Calculated properties

## orthorhombic Dy2(CN2)NBr (space group Cmmm)
r2SCAN+rVV10 results
bulk modulus B_0: 98 GPa

## TmZr2Sn (space group Cmcm)
r²SCAN results
bulk modulus B_0: 82 GPa

## orthorhombic NbMoO4 (space group Cmmm)
r²SCAN results
bulk modulus B_0: 222 GPa

## orthorhombic Gd2HfO5 (space group Cmcm)
r²SCAN results
bulk modulus B_0: 148 GPa

## B1 CaPo
r2SCAN+rVV10 results
bulk modulus B_0: 37 GPa

## monoclinic PdTe5 (space group P2/m)
r2SCAN+rVV10 results
bulk modulus B_0: 42 GPa

## cubic ordered In0.875Al0.125As (space group F-43m)
r2SCAN+rVV10 results
bulk modulus B_0: 62 GPa

## hexagonal Cs2W3O9(TeO3) (space group P63)
r2SCAN+rVV10 results
bulk modulus B_0: 64 GPa

## orthorhombic Ca3AlGe3 (space group Imm2)
r²SCAN results
bulk modulus B_0: 52 GPa

## monoclinic GaP3O9 (space group Cc)
r²SCAN results
bulk modulus B_0: 70 GPa

## hexagonal Gd(OH)3
r²SCAN results
bulk modulus B_0: 79 GPa

## monoclinic SrReN3 (space group P21/c)
r2SCAN+rVV10 results
bulk modulus B_0: 56 GPa

## cubic LiRu2Si (space group Fm-3m)
r²SCAN results
bulk modulus B_0: 217 GPa

## Mg2HgS3 (space group Fdd2)
r²SCAN results
bulk modulus B_0: 59 GPa

## rhombohedral MnGe2Se4 (space group R-3m)
r²SCAN results
bulk modulus B_0: 33 GPa

## Pd7Au5 (space group C2/m)
r2SCAN+rVV10 results
bulk modulus B_0: 183 GPa

## garnet-type La3Sc2Ga3O12
r²SCAN results
bulk modulus B_0: 152 GPa

## monoclinic Ti3Nb2Mo (space group P21/m)
r²SCAN results
bulk modulus B_0: 152 GPa

## trigonal AlSiSe3 (space group P-31m)
r²SCAN results
bulk modulus B_0: 27 GPa

## tetragonal Ga2GeSe (space group P-4m2)
r2SCAN+rVV10 results
bulk modulus B_0: 62 GPa

## monoclinic Ag4Ga (space group P21/m)
r²SCAN results
bulk modulus B_0: 100 GPa

## CdSb2O6 (space group P-31m)
r²SCAN results
bulk modulus B_0: 128 GPa

## orthorhombic HfV2O6 (space group Pmn21)
r2SCAN+U results
bulk modulus B_0: 223 GPa

## HfTi4N4 (space group I4/m)
r²SCAN results
bulk modulus B_0: 247 GPa

## monoclinic PdGeTe4 (space group P2/m)
r2SCAN+rVV10 results
bulk modulus B_0: 65 GPa

## rhombohedral V8Rh (space group R-3)
r²SCAN results
bulk modulus B_0: 210 GPa

## rhombohedral YSc(BO3)2 (space group R-3)
r2SCAN+rVV10 results
bulk modulus B_0: 165 GPa

## Sc3Au4Ga7 (space group C2/m)
r²SCAN results
bulk modulus B_0: 106 GPa

## monoclinic Cs2SiS3 (space group C2/m)
r2SCAN+rVV10 results
bulk modulus B_0: 19 GPa

## orthorhombic Mn3Pd5 (space group Cmmm)
r²SCAN results
bulk modulus B_0: 150 GPa

## tetragonal Ta2Ru5SiB2 (space group P4/mbm)
r²SCAN results
bulk modulus B_0: 308 GPa

## FeSn4 (space group P4/mmm)
r²SCAN results
bulk modulus B_0: 60 GPa